formula, symmetry, case, theory, remark, result
W3MoS8, "Imm2, #44", -, DFT-LDA, -, hole conductivity effective mass (directional harmonic mean) 0.646 m₀
TiV, "Cmmm, #65", -, DFT-LDA, -, volume 14 A^3/atom
SnBiSbTe4, -, "isolated sheet, biaxially strained in plane by +2%", DFT (PBEsol), -, conduction band minimum below the vacuum level 4.6 eV
InGaS3, R3c, -, MACE-MPA-0 (machine-learned potential), -, bulk modulus B 59 GPa
Nb4AsP3, "Pmm2, #25", uniaxial [010] strain of -1.5%, DFT (PBEsol), -, volume 16 A^3/atom
TiNi4Al, "F-43m, #216", -, r2SCAN+rVV10, doubtful: it includes the strain energy of another functional's geometry, ΔEf -0.4 eV/atom
ZnAl2Se4, "Fd-3m, #227", -, DFT (PBE), without LO-TO splitting, highest Γ-point phonon frequency 370 1/cm
W5Co3Pt2, "P4/mmm, #123", shear strain of +3% between the [001] and [100] directions, DFT-LDA, -, density of states within about 0.2 eV of the Fermi energy 0.626 states/eV per atom; elastic strain energy 7.868 meV/atom; shear stress τ 6.210 GPa